Calculated properties

* free-standing 6-cation-layer film of hexagonal P-3m1 La₂O₃ with (101̄1) faces, indices based on a 3.9 × 3.9 × 6.1 Å unit cell, 2×1 supercell, coverage of 5 H₂O per 55 Å² on each side: r2SCAN+rVV10 (remark: not checked against measurements) surface stress along the cell's 7.86 Å edge (positive if tensile) 1.42 N/m, surface stress perpendicular to the cell's 7.86 Å edge (positive if tensile) 0.62 N/m, magnitude of the shear surface stress along the cell's 7.86 Å edge 0.33 N/m